Simulation summary

Within PBEsol+DMFT, CrAlS$_3$ (space group Cmc2$_1$) is found to have a largest persistent d-electron local moment in the paramagnet of 3.130 μ_B and a maximum equal-time d-shell moment of 3.332 μ_B.